Computed values

| Compound | Space group | Case | Theory | Remark | Result |
|---|---|---|---|---|---|
| rhombohedral Sc7W9C16 | R-3m | - | DFT-r2SCAN | - | ρ 10.23 g/cm3; signed distance to the hull of all other phases (positive above) 35 meV atom⁻¹; atomization energy per atom 7.33 eV per atom; electronic DOS g(EF) 0.28 per eV per atom |
| BaHg2F6 | I4/mmm | - | r2SCAN+U | - | enthalpy of formation -2.4 eV per atom |
| tetragonal Cu6NbO8(101) surface | I422 | - | DFT-r2SCAN | - | specific surface energy 0.6 J/m² |
| trigonal rubidium hexafluorohafnate (Rb2HfF6) | P-3m1 | - | PBE0 | - | PBE0 band gap 10.31 eV |
| monoclinic GaCH3Te | C2 | Zn-on-Ga substitution (Zn_Ga) | r2SCAN+rVV10, against HSE06's band edges | - | donor energy level below the bottom of the conduction band 2.02 eV; acceptor energy level EA measured from the top of the valence band 0.71 eV; deepest defect energy level (above the VBM or below the CBM, whichever is closer) 0.71 eV; acceptor PL peak energy 1.17 eV; classical capture barrier 1.31 eV |
| Li4Sr4Sb3As | Pm | - | r2SCAN+rVV10 | - | atomic volume 26 Å³/atom |
| orthorhombic AlSiO2(AsO4) | P2_12_12_1 | - | r2SCAN+rVV10 | - | DOS effective mass of electrons mde 0.60 m_e; DOS effective mass md* for holes 11.39 m_e; closest approach in energy of the next band to the lowest conduction band in the vicinity of the CBM 0.37 eV; m*e along the lightest axis 0.59 m_e; largest principal value of the conduction-band effective mass tensor 0.64 m_e; energy separation between the CBM and the opposite-spin conduction band edge 0.00 eV |
| tetragonal Cu2FeI4 | I-4 | - | r2SCAN+rVV10 | - | highest magnetic moment on any atom 3.38 μB; spontaneous magnetization 0.00 T; energy change from FM to the most stable non-FM ordering -15 meV per magnetic atom |
| hexagonal copper germanide (Cu3Ge) | P6_3/mmc | (10-10)-oriented surface | the study of adsorption in HSE06 (starting from r2SCAN's structures) | - | DFT-HSE06 adsorption energy of atomic sulfur -0.67 eV |
| Rb3CoSe3 | Cmce | - | DFT-HSE06 | - | calculated energy band gap 1.4 eV |
| orthorhombic Y3Ge2Sb | Pmmn | - | DFT-r2SCAN | - | ρ 5.86 g/cm3; signed distance to the hull of all other phases (positive above) 55 meV atom⁻¹; atomization energy per atom 4.84 eV per atom; electronic DOS g(EF) 0.39 per eV per atom |
| hexagonal TlVCl3 | P6_3/mmc | - | r2SCAN+rVV10 | - | highest magnetic moment on any atom 2.35 μB; spontaneous magnetization 0.00 T; energy change from FM to the most stable non-FM ordering -172 meV per magnetic atom |
| palmierite-type strontium orthovanadate(01-15) surface | - | - | DFT-r2SCAN | - | ΔE_ads of H2O -1.01 eV |
| cubic ordered Hg0.25Cd0.75Te | P-43m | Ag interstitial (Ag_i) | r2SCAN+rVV10 | may include the filling of a band | binding energy for single-Ag insertion -1.29 eV |
| triclinic Ta6Ru7 | P-1 | - | DFT-r2SCAN | - | modulus of rigidity 95 GPa; E 255 GPa |
| trigonal CaTiTeO6(2-1-12) surface | P312 | - | DFT-r2SCAN | - | specific surface energy 1.0 J/m² |
| hexagonal Lu2ZnGa2O7 | P6_3mc | - | TASK | - | calculated energy band gap 3.8 eV |
| orthorhombic Hf2Nb3BeGeSi2 | Pnma | - | DFT-PBEsol | - | total magnetic moment per atom 0.0 μ_B/atom |
| tetragonal K8Tl3MgTaO3F12 | I4mm | - | DFT-r2SCAN | - | atomic volume 18 Å³/atom |
| cubic Ba4HfBi4 | P-43n | - | r2SCAN+rVV10 | - | enthalpy of formation -1.0 eV per atom |
| monoclinic K47Mg8Hg2I63 | C2 | - | r2SCAN+rVV10 | - | atomic volume 45 Å³/atom |
| cubic pyrochlore calcium pyroniobate(111) surface | - | - | DFT-r2SCAN | - | specific surface energy 1.4 J/m² |
| monoclinic nickel molybdate (NiMoO4) | P2/c | (010)-oriented surface | HSE06, as a correction to r2SCAN+U+rVV10 | - | HSE06 ionization potential 8.82 eV; E_vac − E_CBM (HSE06, most stable face) 5.04 eV |
| orthorhombic Rb3AsSe4(010) surface | Pnma | - | DFT-r2SCAN | - | specific surface energy 0.2 J/m² |